DFT results

Task: estimate the PBEsol on HSE06 geometries result for the complex formed by substitutional Ta on the Hf site and substitutional Zr on the Hf site in o-hafnia (Pca21) (charge -1, spin 1, about C1 symmetry, nucleus: Ta with 7 O at 2.12 to 2.30 Å, part of the defect and with the most spin) (remark: transition-metal guests' couplings missed their lab check; much of the isotropic part may be the PAW potential's error; the PAW potential made test molecules' isotropic parts too large; the electron may be partly the host's own; the orbital term is left out, and may be large; the isotropic part lacks core polarization).
Answer: ¹⁸¹Ta isotropic hyperfine constant a -250 MHz